Within r2SCAN, Hf4CuN3 (space group R-3m) is found to have a theoretical band gap of 0.00 eV. ZnSr2P (space group Amm2) was studied in r²SCAN+rVV10 (remark: metallic, and in good metals electrons carry most of the heat), where its bulk over shear modulus equals 1.46, its longitudinal sound speed equals 4.46 km/s, its transverse sound speed equals 2.67 km/s, its mean sound speed equals 2.95 km/s, its Debye temperature equals 292 K and its minimum lattice thermal conductivity equals 0.60 W/(m K). CuBaSb2 (space group Cmcm) was studied in r²SCAN+rVV10, where its interband ε2 (3 eV) equals 12 and its interband ε2 (5 eV) equals 7.5. Within r2SCAN, In6AuSr2 (space group P-3m1) is found to have an interband ε2 (0.5 eV) of 88, an interband ε2 (0.75 eV) of 66, an interband ε2 (1 eV) of 53, an interband ε2 (1.25 eV) of 33, an interband ε2 (1.5 eV) of 24 and an interband ε2 (2 eV) of 15. C19H16N4S (space group P-1) was studied in r²SCAN+rVV10, where its mean electron mass equals 13.00 electron masses. Within r2SCAN, GaZn2Rh (space group P6_3/mmc) is found to have a resistivity times mean free path along worst axis of 14.6 ×10⁻¹⁶ Ω m². Within r²SCAN+rVV10, C14H9LaN2O10 (space group P-1) is found to have an energy above hull of 161 meV/atom, a cohesive energy of 5.57 eV/atom and a density of 2.40 g/cm³. UK2O2Se2 (space group C2/m) was studied in r2SCAN, where its electrons per atom (filled shells, K 3p) equals 6.0, its band centre from the valence band top (filled shells, K 3p) equals -12.68 eV, its electrons per atom (filled shells, U 6d) equals 2.3, its band centre from the valence band top (filled shells, U 6d) equals -3.58 eV, its electrons per atom (filled shells, U 5f) equals 2.7 and its band centre from the valence band top (filled shells, U 5f) equals -2.27 eV.